{"compound": "Mo", "space_group": "Im-3m, cubic", "system": "interstitial B paired with Ti substituting for Mo, 108 atoms in the defect-free supercell", "method": "PBEsol on rescaled r²SCAN geometries", "remark": "not checked against measurements; the interaction reaches far, so further shells and periodic images may matter; only an order of magnitude, with no vibrational entropy", "log10 of the equilibrium pairing constant (the pairs' concentration over the product of the lone atoms', all per host atom, in dilute solution at 100 °C)": 2.0, "log10 of the equilibrium pairing constant (the pairs' concentration over the product of the lone atoms', all per host atom, in dilute solution at 400 °C)": 1.6}